1. Pr6RhBr10 (space group No. 2): r2SCAN+rVV10 net magnetisation without the 4f contribution 0.00 μB per formula unit
2. HoVO3 (space group No. 14): r2SCAN+U net magnetisation without the 4f contribution 0.00 μB per formula unit